Simulation summary

## BiNbSe4 (space group P2/c)
r2SCAN+rVV10 results
density: 7.17 g/cm³
formation energy ΔEcp relative to the most competing phases: 121 meV atom⁻¹
atomization energy per atom: 3.94 eV/atom
DOS(EF): 0.28 per eV per atom

## SrCa2In2N4 (space group Cm)
r²SCAN results
density: 4.87 g/cm³
formation energy ΔEcp relative to the most competing phases: 98 meV atom⁻¹
atomization energy per atom: 3.94 eV/atom
DOS(EF): 0.03 per eV per atom

## Y2Ge3N4 (space group I4/mmm, #139)
r²SCAN results
density: 6.11 g/cm³
formation energy ΔEcp relative to the most competing phases: 309 meV atom⁻¹
atomization energy per atom: 4.96 eV/atom
DOS(EF): 0.15 per eV per atom

## Ni2FeF7 (space group P4/mmm, #123)
r2SCAN+U results
density: 3.76 g/cm³
formation energy ΔEcp relative to the most competing phases: 146 meV atom⁻¹

## BaSrTiF6 (space group P3m1)
r2SCAN+U results
density: 4.54 g/cm³
formation energy ΔEcp relative to the most competing phases: 80 meV atom⁻¹

## AgCuBr2 (space group P-4m2)
r²SCAN results
density: 5.26 g/cm³
formation energy ΔEcp relative to the most competing phases: 45 meV atom⁻¹
atomization energy per atom: 2.73 eV/atom

## Ba2Sb2Te5 (space group P21212)
r²SCAN results
density: 5.62 g/cm³
formation energy ΔEcp relative to the most competing phases: 16 meV atom⁻¹
atomization energy per atom: 3.28 eV/atom

## Na2Ca6Mg3MnIr4O24 (space group P-1, #2)
r²SCAN results
density: 5.81 g/cm³
formation energy ΔEcp relative to the most competing phases: 30 meV atom⁻¹
atomization energy per atom: 5.08 eV/atom

## InSbO3 (space group P41)
r2SCAN+rVV10 results
density: 6.11 g/cm³
formation energy ΔEcp relative to the most competing phases: 43 meV atom⁻¹
atomization energy per atom: 4.44 eV/atom

## Sn3BN5 (space group P2/m, #10)
r²SCAN results
density: 6.99 g/cm³
atomization energy per atom: 4.55 eV/atom

## Y3NiHfN5 (space group C2/m)
r²SCAN results
density: 7.48 g/cm³
formation energy ΔEcp relative to the most competing phases: 34 meV atom⁻¹
atomization energy per atom: 6.32 eV/atom
DOS(EF): 0.09 per eV per atom

## brookite TiO2 (space group Pbca, #61)
r²SCAN results
density: 4.12 g/cm³
formation energy ΔEcp relative to the most competing phases: -146 meV atom⁻¹
atomization energy per atom: 6.78 eV/atom
experiment: density 4170 kg/m³ (brookite); TiO2 (phase not stated): cohesive energy 458 kcal/mol (experimental atomization energy)

## CrSi3 (space group C2/m, #12)
r²SCAN results
density: 3.94 g/cm³
formation energy ΔEcp relative to the most competing phases: 120 meV atom⁻¹
atomization energy per atom: 4.45 eV/atom
DOS(EF): 0.16 per eV per atom

## BaMoAgP3 (space group Pc)
r²SCAN results
density: 5.64 g/cm³
formation energy ΔEcp relative to the most competing phases: 85 meV atom⁻¹
atomization energy per atom: 4.10 eV/atom
DOS(EF): 0.33 per eV per atom

## Cu2TaAl (space group C2/m, #12)
r²SCAN results
density: 10.13 g/cm³
formation energy ΔEcp relative to the most competing phases: 105 meV atom⁻¹
atomization energy per atom: 4.98 eV/atom
DOS(EF): 0.49 per eV per atom

## TaReB (space group Pmma, #51)
r²SCAN results
density: 16.78 g/cm³
formation energy ΔEcp relative to the most competing phases: 11 meV atom⁻¹
atomization energy per atom: 7.86 eV/atom
DOS(EF): 0.36 per eV per atom